DFT results

crystal; system; theory; vibrational frequency of F in the fixed host (lowest of three modes) [cm⁻¹]; vibrational frequency of F in the fixed host (middle of three modes) [cm⁻¹]; vibrational frequency of F in the fixed host (highest of three modes) [cm⁻¹]
F adsorbed on Si-terminated CoSi2(111); 2.0 × 10¹⁴ F atoms/cm², lowest-energy position; rev-vdW-DF2; 62; 77; 604